Task: estimate the HISS result for Hf3Ru4Zn (space group R-3m).
Answer: DOS within ~0.2 eV of E$_F$ 0.393 states/eV per atom

Q: What does DFT (PBEsol) give for Co1 Cu4 Nb1 (space group F$\bar{4}$3m, cubic) (-1.5% biaxial strain in the (001) plane) (remark: doubtful: the average over energy may be far from the value at the Fermi level itself, and can even change the other way)?
A: The DOS within ~0.2 eV of E$_F$ is 0.413 states/eV per atom.

Q: What does DFT (r2SCAN) give for Cr1 Ru1 V4 (space group P4/mmm, tetragonal) (on the lattice of V4WRu)?
A: The DOS within ~0.2 eV of E$_F$ is 0.678 states/eV per atom.

Task: estimate the DFT (r2SCAN) result for copper germanide (Cu$_3$Ge) (space group P6$_3$/mmc, hexagonal).
Answer: DOS within ~0.2 eV of E$_F$ 0.250 states/eV per atom

Task: estimate the DFT (PBEsol) result for iron monoboride (FeB) (space group P$\bar{6}$m2, hexagonal) (+1.5% uniaxial strain along [1-100], other dimensions held).
Answer: DOS within ~0.2 eV of E$_F$ 0.451 states/eV per atom, Fermi-surface average of v$_F$ 3.575 10⁵ m/s, E$_{strain}$ 2.707 meV atom⁻¹ and longitudinal stress in uniaxial tension (+) or compression (−) 7.128 GPa

Task: estimate the hybrid DFT (HSE06) result for Mo5 Ta2 (space group C2/m, monoclinic).
Answer: DOS within ~0.2 eV of E$_F$ 0.389 states/eV per atom, Voigt–Reuss–Hill shear modulus 119.3 GPa, modulus of elasticity (Hill average) 311.4 GPa, VRH Poisson's ratio 0.305, polycrystalline longitudinal sound velocity 5.850 km s⁻¹ and aggregate shear-wave velocity V$_S$ 3.096 km s⁻¹

Task: estimate the DFT-LDA result for Ge1 Sb1 Te3 (space group R3m, rhombohedral) (+4.5% biaxial strain in the (0001) plane, other dimensions held).
Answer: DOS within ~0.2 eV of E$_F$ 0.722 states/eV per atom

Q: What does DFT-LDA give for P5 Ta4 (space group I4/m, tetragonal)?
A: The DOS within ~0.2 eV of E$_F$ is 0.485 states/eV per atom.

Task: estimate the rev-vdW-DF2 result for Ti3W (space group Immm).
Answer: DOS within ~0.2 eV of E$_F$ 1.389 states/eV per atom and Fermi-surface average of v$_F$ 2.661 10⁵ m/s

Task: estimate the SCAN result for F6 Nb1 Zr1 (space group Fm$\bar{3}$m, cubic) (remark: doubtful: a missing or small moment may come from starting with too little spin, or none).
Answer: DOS within ~0.2 eV of E$_F$ 1.149 states/eV per atom

Q: What does MS2 give for Ga4 Pb1 Sr2 Zn3 (space group P$\bar{4}$m2, tetragonal)?
A: The DOS within ~0.2 eV of E$_F$ is 0.334 states/eV per atom.

Task: estimate the DFT (r2SCAN) result for Al1 Fe3 Ga2 Gd3 (space group Amm2, orthorhombic).
Answer: DOS within ~0.2 eV of E$_F$ 0.795 states/eV per atom, degree of spin polarisation around E$_F$ -13.79 % and maximum atom-resolved spin moment 6.759 μ_B

Q: What does DFT (PBEsol) give for In8 W1 (space group I4/mmm, tetragonal)?
A: The DOS within ~0.2 eV of E$_F$ is 0.622 states/eV per atom.

Task: estimate the DFT (PBEsol) result for Au1 C2 Ge1 Mo4 (space group P$\bar{6}$m2, hexagonal) (-0.8% uniaxial strain along [11-20]).
Answer: DOS within ~0.2 eV of E$_F$ 0.576 states/eV per atom, E$_{strain}$ 0.667 meV atom⁻¹ and longitudinal stress in uniaxial tension (+) or compression (−) -1.998 GPa

Task: estimate the DFT (r2SCAN) result for NiAs-type aluminum arsenide (space group P6$_3$/mmc, hexagonal) (+1% uniaxial strain along [0001]).
Answer: DOS within ~0.2 eV of E$_F$ 0.174 states/eV per atom, Fermi-surface average of v$_F$ 6.728 10⁵ m/s, E$_{strain}$ 0.796 meV atom⁻¹ and longitudinal stress in uniaxial tension (+) or compression (−) 1.150 GPa

Q: What does hybrid DFT (HSE06) give for Al2 Pt1 Ti1 (space group P4/mmm, tetragonal)?
A: The DOS within ~0.2 eV of E$_F$ is 0.266 states/eV per atom and the Fermi-surface average of v$_F$ is 5.927 10⁵ m/s.